Calculated properties

| crystal | symmetry | theory | valence spin splitting [meV] | valence spin splitting coefficient α [eV Å] | conduction spin splitting [meV] | conduction spin splitting coefficient α [eV Å] |
|---|---|---|---|---|---|---|
| orthorhombic ScAsSe | Pnma, orthorhombic | r2SCAN + spin-orbit coupling | 0.00 | 0.00 | 0.00 | 0.00 |
| rhombohedral K2SrNb6Cl18 | R-3, rhombohedral | r2SCAN + spin-orbit coupling | 0.00 | 0.00 | 0.00 | 0.00 |